Computed values

hydroxylated wurtzite ZnO(0001), with 5.6 bridging OH per nm², surface O atom (bonded to H and 2 Zn; accepting an H bond from O; 0.1 Å above the adsorbate-free surface's top heavy atom; one of 2 alike) beside intact adsorbed Hf(NMe2)4, coverage 0.92 per nm²
functional: r2SCAN ΔSCF on r2SCAN+rVV10 geometries
remark: its lab check passed, but had no case like this; the slab has an unscreened polarization field; a bond of the surface opens
final-state (screening) part of the O 1s shift (relative to the substrate's own line): 0.91 eV